Within harmonic transition-state theory on r2SCAN+rVV10//rev-vdW-DF2, SiCl₂OH(a) → SiClOH(a) + Cl(a) on the Si-terminated (112) face of the tetragonal polymorph of WSi₂ (remark: the same calculation in rev-vdW-DF2 missed its lab check on barriers; the saddle is mainly another motion than the bond's breaking) is found to have a log10 of the forward rate constant in s⁻¹ (200 °C) of 9.1, a log10 of the forward rate constant in s⁻¹ (300 °C) of 9.7, a log10 of the forward rate constant in s⁻¹ (400 °C) of 10.2 and a log10 of the backward rate constant in s⁻¹ (300 °C, per site at unit coverages) of 6.6. CH₃NH(a) → CH₃N(a) + H(a) on the Ir(111) facet was studied in harmonic transition-state theory on r2SCAN+rVV10//rev-vdW-DF2 (remark: the same calculation in rev-vdW-DF2 missed its lab check on barriers), where its log10 of the forward rate constant in s⁻¹ (200 °C) equals 5.0, its log10 of the forward rate constant in s⁻¹ (300 °C) equals 6.4, its log10 of the forward rate constant in s⁻¹ (400 °C) equals 7.5 and its log10 of the backward rate constant in s⁻¹ (300 °C, per site at unit coverages) equals 0.8. Within harmonic transition-state theory on rev-vdW-DF2, the reaction MoOCl4* + SiH3* → MoOCl3* + SiH3Cl* on Mo/Si-terminated tetragonal MoSi2(110) (remark: this method missed its lab check on barriers; the barrier may be too low, as DFT didn't follow the whole path) is found to have a log10 of the forward rate constant in s⁻¹ (200 °C, per site at unit coverages) of 9.4, a log10 of the forward rate constant in s⁻¹ (300 °C, per site at unit coverages) of 10.0, a log10 of the forward rate constant in s⁻¹ (400 °C, per site at unit coverages) of 10.4 and a log10 of the backward rate constant in s⁻¹ (300 °C, per site at unit coverages) of 4.4. Within harmonic transition-state theory on RPBE//rev-vdW-DF2, *TiBr₄ → *TiBr₃ + *Br on the N/Ti-terminated TiN(100) facet is found to have a log10 of the forward rate constant in s⁻¹ (200 °C) of 3.6, a log10 of the forward rate constant in s⁻¹ (300 °C) of 5.3, a log10 of the forward rate constant in s⁻¹ (400 °C) of 6.4, a log10 of the backward rate constant in s⁻¹ (300 °C, per site at unit coverages) of 8.1 and a log10 of the reaction probability per collision from the gas (300 °C) of 0.0. Within harmonic transition-state theory on RPBE//rev-vdW-DF2, CHCO(a) → CHC(a) + O(a) on the Co(0001) facet is found to have a log10 of the forward rate constant in s⁻¹ (200 °C) of -4.3, a log10 of the forward rate constant in s⁻¹ (300 °C) of -1.3, a log10 of the forward rate constant in s⁻¹ (400 °C) of 0.8 and a log10 of the backward rate constant in s⁻¹ (300 °C, per site at unit coverages) of -2.8. the reaction AlH2(iPr-amd)* → AlH(iPr-amd)* + H* on Al-terminated θ-CuAl2(001) (iPr-amd: N,N'-diisopropylacetamidinate) was studied in harmonic transition-state theory on rev-vdW-DF2 (remark: this method missed its lab check on barriers), where its log10 of the forward rate constant in s⁻¹ (200 °C) equals 8.9, its log10 of the forward rate constant in s⁻¹ (300 °C) equals 10.1, its log10 of the forward rate constant in s⁻¹ (400 °C) equals 10.9, its log10 of the backward rate constant in s⁻¹ (300 °C, per site at unit coverages) equals 11.5 and its log10 of the reaction probability per collision from the gas (300 °C) equals 0.0. Within harmonic transition-state theory on optB88-vdW//rev-vdW-DF2, the reaction Ir(Me-amd)(CO)2* + H* → Ir(CO)2* + HMe-amd* on Si-terminated IrSi(011) (axes b < a < c) (HMe-amd: N,N'-dimethylacetamidine, Me-amd: N,N'-dimethylacetamidinate) (remark: the same calculation in rev-vdW-DF2 missed its lab check on barriers) is found to have a log10 of the forward rate constant in s⁻¹ (200 °C, per site at unit coverages) of 7.8, a log10 of the forward rate constant in s⁻¹ (300 °C, per site at unit coverages) of 8.6, a log10 of the forward rate constant in s⁻¹ (400 °C, per site at unit coverages) of 9.2 and a log10 of the backward rate constant in s⁻¹ (300 °C, per site at unit coverages) of 1.4. Within harmonic transition-state theory on optB88-vdW//rev-vdW-DF2, the reaction TaCp(CO)2* → Ta(CO)2* + (Cp)* on Si-terminated TaSi2(10-12) (remark: the same calculation in rev-vdW-DF2 missed its lab check on barriers; the surface itself rearranges; DFT didn't follow the whole path) is found to have a log10 of the forward rate constant in s⁻¹ (200 °C) of -11.8, a log10 of the forward rate constant in s⁻¹ (300 °C) of -7.6, a log10 of the forward rate constant in s⁻¹ (400 °C) of -4.6 and a log10 of the backward rate constant in s⁻¹ (300 °C, per site at unit coverages) of 1.3. NH₂NH(a) → NHNH(a) + H(a) on the Ni(111) facet was studied in harmonic transition-state theory on r2SCAN+rVV10//rev-vdW-DF2 (remark: the same calculation in rev-vdW-DF2 missed its lab check on barriers), where its log10 of the forward rate constant in s⁻¹ (200 °C) equals 0.5, its log10 of the forward rate constant in s⁻¹ (300 °C) equals 2.8, its log10 of the forward rate constant in s⁻¹ (400 °C) equals 4.5 and its log10 of the backward rate constant in s⁻¹ (300 °C, per site at unit coverages) equals 2.6. Within harmonic transition-state theory on RPBE//rev-vdW-DF2, CHOH* → CH* + OH* on Ni/Si-terminated NiSi(111) is found to have a log10 of the forward rate constant in s⁻¹ (200 °C) of 12.4, a log10 of the forward rate constant in s⁻¹ (300 °C) of 12.6, a log10 of the forward rate constant in s⁻¹ (400 °C) of 12.7 and a log10 of the backward rate constant in s⁻¹ (300 °C, per site at unit coverages) of -4.2. Within harmonic transition-state theory on RPBE//rev-vdW-DF2, the surface step NH₂* + O* ⟶ NH* + OH* on NbSi₂(10-12) terminated by Si (remark: the surface itself rearranges; the barrier may be too low, as DFT didn't follow the whole path) is found to have a log10 of the forward rate constant in s⁻¹ (200 °C, per site at unit coverages) of 1.4, a log10 of the forward rate constant in s⁻¹ (300 °C, per site at unit coverages) of 3.4, a log10 of the forward rate constant in s⁻¹ (400 °C, per site at unit coverages) of 4.8 and a log10 of the backward rate constant in s⁻¹ (300 °C, per site at unit coverages) of 7.0. Within harmonic transition-state theory on r2SCAN+rVV10//rev-vdW-DF2, cyclo[C(CC)CHCHCHCHCH](ads) + O(ads) → cyclo[C(CC)CCHCHCHCH](ads) + OH(ads) on Ru(10-15) (remark: the same calculation in rev-vdW-DF2 missed its lab check on barriers) is found to have a log10 of the forward rate constant in s⁻¹ (200 °C, per site at unit coverages) of -3.4, a log10 of the forward rate constant in s⁻¹ (300 °C, per site at unit coverages) of -0.5, a log10 of the forward rate constant in s⁻¹ (400 °C, per site at unit coverages) of 1.5 and a log10 of the backward rate constant in s⁻¹ (300 °C, per site at unit coverages) of 2.8. CH₃CH₂CHC_ad → CH₃CHCHC_ad + H_ad on the (010) facet of ScSi terminated by both Sc and Si (axis lengths c < a < b) was studied in harmonic transition-state theory on optB88-vdW//rev-vdW-DF2 (remark: the same calculation in rev-vdW-DF2 missed its lab check on barriers; the program warned about an electronic state), where its log10 of the forward rate constant in s⁻¹ (200 °C) equals 5.7, its log10 of the forward rate constant in s⁻¹ (300 °C) equals 7.0, its log10 of the forward rate constant in s⁻¹ (400 °C) equals 7.9 and its log10 of the backward rate constant in s⁻¹ (300 °C, per site at unit coverages) equals 5.0. Within harmonic transition-state theory on r2SCAN+rVV10//rev-vdW-DF2, CH₃C(N)(O)N(a) → CH₃C(N)N(a) + O(a) on the Cu(111) facet (remark: the same calculation in rev-vdW-DF2 missed its lab check on barriers) is found to have a log10 of the forward rate constant in s⁻¹ (200 °C) of 12.0, a log10 of the forward rate constant in s⁻¹ (300 °C) of 12.2, a log10 of the forward rate constant in s⁻¹ (400 °C) of 12.3 and a log10 of the backward rate constant in s⁻¹ (300 °C, per site at unit coverages) of -1.1. MoCl(ads) + H(ads) → Mo(ads) + HCl(ads) on Si-terminated Mo₃Si(110) was studied in harmonic transition-state theory on RPBE//rev-vdW-DF2, where its log10 of the forward rate constant in s⁻¹ (200 °C, per site at unit coverages) equals -5.2, its log10 of the forward rate constant in s⁻¹ (300 °C, per site at unit coverages) equals -1.7, its log10 of the forward rate constant in s⁻¹ (400 °C, per site at unit coverages) equals 0.8 and its log10 of the backward rate constant in s⁻¹ (300 °C, per site at unit coverages) equals 13.1. Within harmonic transition-state theory on optB88-vdW//rev-vdW-DF2, CH₃NH* → CH₃* + NH* on Al/Rh-terminated RhAl(110) (remark: the same calculation in rev-vdW-DF2 missed its lab check on barriers) is found to have a log10 of the forward rate constant in s⁻¹ (200 °C) of -3.5, a log10 of the forward rate constant in s⁻¹ (300 °C) of -0.6, a log10 of the forward rate constant in s⁻¹ (400 °C) of 1.5 and a log10 of the backward rate constant in s⁻¹ (300 °C, per site at unit coverages) of -2.9. Within harmonic transition-state theory on RPBE//rev-vdW-DF2, the reaction CH2CC* → CH2* + C2* on Mo(111) is found to have a log10 of the forward rate constant in s⁻¹ (200 °C) of 3.6, a log10 of the forward rate constant in s⁻¹ (300 °C) of 5.2, a log10 of the forward rate constant in s⁻¹ (400 °C) of 6.4 and a log10 of the backward rate constant in s⁻¹ (300 °C, per site at unit coverages) of 3.9. TaNBr* decomposition to TaBr* + N* on the N termination of ε-TaN(10-11) was studied in harmonic transition-state theory on RPBE//rev-vdW-DF2 (remark: the saddle has no imaginary mode on a rigid slab), where its log10 of the forward rate constant in s⁻¹ (200 °C) equals -1.4, its log10 of the forward rate constant in s⁻¹ (300 °C) equals 1.1, its log10 of the forward rate constant in s⁻¹ (400 °C) equals 2.9 and its log10 of the backward rate constant in s⁻¹ (300 °C, per site at unit coverages) equals 8.3. Within harmonic transition-state theory on optB88-vdW//rev-vdW-DF2, the reaction SiN(CH3)2* + H* → HN(CH3)2* + Si* on Ru/Si-terminated CsCl-type RuSi(110) (remark: the same calculation in rev-vdW-DF2 missed its lab check on barriers; the saddle is only one stage's, and another may be higher; DFT didn't follow the whole path) is found to have a log10 of the forward rate constant in s⁻¹ (200 °C, per site at unit coverages) of -5.8, a log10 of the forward rate constant in s⁻¹ (300 °C, per site at unit coverages) of -2.7, a log10 of the forward rate constant in s⁻¹ (400 °C, per site at unit coverages) of -0.4 and a log10 of the backward rate constant in s⁻¹ (300 °C, per site at unit coverages) of 3.8. SiBr₂* → SiBr* + Br* on Si-terminated C54-TiSi₂(111) (17.6 preadsorbed Si/nm²) (slab area 1.36 × 10⁻¹⁴ cm² per cell) was studied in harmonic transition-state theory on optB88-vdW//rev-vdW-DF2 (remark: the same calculation in rev-vdW-DF2 missed its lab check on clean surfaces' barriers; the surface itself rearranges; the layer rearranges into a lower form than its reference; the layer has a lower arrangement that the search missed; the barrier may be far too high, as the path may not begin at the reactant's lowest pose; the search may have missed a lower arrangement of the layer), where its log10 of the forward rate constant in s⁻¹ (200 °C) equals 5.5, its log10 of the forward rate constant in s⁻¹ (300 °C) equals 6.7, its log10 of the forward rate constant in s⁻¹ (400 °C) equals 7.6 and its log10 of the backward rate constant in s⁻¹ (300 °C, per site at unit coverages) equals 2.3. CHCHO(a) → C₂H₂(a) + O(a) on the W(110) facet was studied in harmonic transition-state theory on optB88-vdW//rev-vdW-DF2 (remark: the same calculation in rev-vdW-DF2 missed its lab check on barriers), where its log10 of the forward rate constant in s⁻¹ (200 °C) equals 11.2, its log10 of the forward rate constant in s⁻¹ (300 °C) equals 11.5, its log10 of the forward rate constant in s⁻¹ (400 °C) equals 11.8 and its log10 of the backward rate constant in s⁻¹ (300 °C, per site at unit coverages) equals -11.5. Within harmonic transition-state theory on rev-vdW-DF2, *CH₃N(C)CH₂CH → *CH₃N(C)CH₂C + *H on the Al/Co-terminated CoAl(110) facet (remark: this method missed its lab check on barriers; the program warned about an electronic state) is found to have a log10 of the forward rate constant in s⁻¹ (200 °C) of 12.8, a log10 of the forward rate constant in s⁻¹ (300 °C) of 12.9, a log10 of the forward rate constant in s⁻¹ (400 °C) of 12.9 and a log10 of the backward rate constant in s⁻¹ (300 °C, per site at unit coverages) of 6.5. the reaction Rh(C2H4)2(acac)* + O* → Rh(CH3C(O)CHC(CH2)O)(C2H4)2* + OH* on Rh(211) (acac: acetylacetonate) was studied in harmonic transition-state theory on RPBE//rev-vdW-DF2, where its log10 of the forward rate constant in s⁻¹ (200 °C, per site at unit coverages) equals 2.4, its log10 of the forward rate constant in s⁻¹ (300 °C, per site at unit coverages) equals 4.1, its log10 of the forward rate constant in s⁻¹ (400 °C, per site at unit coverages) equals 5.3 and its log10 of the backward rate constant in s⁻¹ (300 °C, per site at unit coverages) equals -6.0. the reaction Ni(CH2CCH2)* → Ni* + CH2CCH2* on Ni-terminated δ-Ni2Si(100) (axes b < a < c) was studied in harmonic transition-state theory on RPBE//rev-vdW-DF2, where its log10 of the forward rate constant in s⁻¹ (200 °C) equals 8.8, its log10 of the forward rate constant in s⁻¹ (300 °C) equals 9.5, its log10 of the forward rate constant in s⁻¹ (400 °C) equals 10.0 and its log10 of the backward rate constant in s⁻¹ (300 °C, per site at unit coverages) equals 9.7. Within harmonic transition-state theory on r2SCAN+rVV10//rev-vdW-DF2, BO* → B* + O* on Al/Ir-terminated IrAl(110) (remark: the same calculation in rev-vdW-DF2 missed its lab check on barriers) is found to have a log10 of the forward rate constant in s⁻¹ (200 °C) of -6.5, a log10 of the forward rate constant in s⁻¹ (300 °C) of -3.1, a log10 of the forward rate constant in s⁻¹ (400 °C) of -0.8 and a log10 of the backward rate constant in s⁻¹ (300 °C, per site at unit coverages) of 4.7. the surface reaction TiCpCl3(ads) + AlH₂(ads) → TiCpCl2(ads) + AlH₂Cl(ads) on Al-terminated Al₃Ti(110) was studied in harmonic transition-state theory on optB88-vdW//rev-vdW-DF2 (remark: the same calculation in rev-vdW-DF2 missed its lab check on barriers; only an estimate, as no saddle converged), where its log10 of the forward rate constant in s⁻¹ (200 °C, per site at unit coverages) equals 6.8, its log10 of the forward rate constant in s⁻¹ (300 °C, per site at unit coverages) equals 7.6, its log10 of the forward rate constant in s⁻¹ (400 °C, per site at unit coverages) equals 8.1 and its log10 of the backward rate constant in s⁻¹ (300 °C, per site at unit coverages) equals -0.3. Within harmonic transition-state theory on r2SCAN+rVV10//rev-vdW-DF2, CHCHCHCHC(ads) → CHCCHCHC(ads) + H(ads) on Al-terminated γ-TiAl(110) (remark: the same calculation in rev-vdW-DF2 missed its lab check on barriers; the surface itself rearranges; the slab's lower magnetic state isn't used) is found to have a log10 of the forward rate constant in s⁻¹ (200 °C) of -2.2, a log10 of the forward rate constant in s⁻¹ (300 °C) of 0.4, a log10 of the forward rate constant in s⁻¹ (400 °C) of 2.3 and a log10 of the backward rate constant in s⁻¹ (300 °C, per site at unit coverages) of -2.3. the reaction Mo(NH2)F3* + H* → Mo(NH2)F2* + HF* on Mo/N-terminated β-Mo2N(001) was studied in harmonic transition-state theory on r2SCAN+rVV10//rev-vdW-DF2 (remark: the same calculation in rev-vdW-DF2 missed its lab check on barriers; may include the slab's own magnetism), where its log10 of the forward rate constant in s⁻¹ (200 °C, per site at unit coverages) equals -12.9, its log10 of the forward rate constant in s⁻¹ (300 °C, per site at unit coverages) equals -8.3 and its log10 of the forward rate constant in s⁻¹ (400 °C, per site at unit coverages) equals -5.0. Within harmonic transition-state theory on RPBE//rev-vdW-DF2, the surface reaction cyclo[CH(SiI₃)CHCHCHCH](ads) → Cp(ads) + SiI₃(ads) on Si-terminated PtSi(011) in the b < a < c setting is found to have a log10 of the forward rate constant in s⁻¹ (200 °C) of 1.5, a log10 of the forward rate constant in s⁻¹ (300 °C) of 3.7, a log10 of the forward rate constant in s⁻¹ (400 °C) of 5.3 and a log10 of the reaction probability per collision from the gas (300 °C) of -9.7. Within harmonic transition-state theory on RPBE//rev-vdW-DF2, the decomposition of adsorbed CNH to adsorbed CN and adsorbed H on silicon-terminated TiSi(210) (indexed with b < c < a) is found to have a log10 of the forward rate constant in s⁻¹ (200 °C) of 5.8, a log10 of the forward rate constant in s⁻¹ (300 °C) of 7.3, a log10 of the forward rate constant in s⁻¹ (400 °C) of 8.3 and a log10 of the backward rate constant in s⁻¹ (300 °C, per site at unit coverages) of 6.5. *CH₃CHCHC → *CH₂CHCHC + *H on the Al/Ni-terminated NiAl(110) facet was studied in harmonic transition-state theory on rev-vdW-DF2 (remark: this method missed its lab check on barriers), where its log10 of the forward rate constant in s⁻¹ (200 °C) equals 5.1, its log10 of the forward rate constant in s⁻¹ (300 °C) equals 6.5, its log10 of the forward rate constant in s⁻¹ (400 °C) equals 7.5 and its log10 of the backward rate constant in s⁻¹ (300 °C, per site at unit coverages) equals 7.9.